Within PBE+D3(BJ), Sn2CO2 (space group I-4m2) is found to have a ρ of 6.419 g/cm^3, an average nearest-neighbor distance ⟨dNN⟩ of 2.049 angstrom, a lattice constant a of 3.508 angstrom, a unit-cell edge length c of 11.83 angstrom and an average Sn-site bond length (4 nearest neighbors) of 2.090 angstrom.
Within PBE, AlGaIn2O4 (space group P-3m1) is found to have a ρ of 6.371 g/cm^3, an average nearest-neighbor distance ⟨dNN⟩ of 2.067 angstrom, a lattice constant a of 2.987 angstrom, a unit-cell edge length c of 13.16 angstrom and an average In-site bond length (2 nearest neighbors) of 2.294 angstrom.